Calculations on a ruthenium substitutional on zinc in wurtzite ZnO (space group P6$_3$mc) (charge 0, spin 2, about Cs symmetry, nucleus: Ru with 4 O at 2.08 to 2.21 Å, part of the defect and with the most spin) with DD-PBE0 on HSE06 geometries (remark: not checked against measurements) yield a ¹⁰¹Ru quadrupole coupling constant C$_Q$ of -187 MHz.